Calculated properties

r2SCAN+rVV10 predicts that the (101) face of tetragonal CuHg₂GaTe₄ (I4̄, tetragonal) has a surface energy σ of 0.5 J m⁻².
r2SCAN gives the (111) surface of BeAl2S4 (Fd-3m) a surface energy σ of 0.6 J m⁻².